First-principles data

1. gas-phase dissociative ionization e⁻ + ZnEt(NMe2) → ZnEt⁺ + NMe2 + 2 e⁻: B2GP-PLYP-D3(BJ)//ωB97X-D3(BJ) (remark: not checked against measurements) thermodynamic threshold (T = 0 K) 9.85 eV
2. gas-phase dissociative ionization e⁻ + TeH(tBu) → TeH⁺ + tBu + 2 e⁻: PBE0-D3(BJ)//ωB97X-D3(BJ) (remark: not checked against measurements) thermodynamic threshold (T = 0 K) 10.96 eV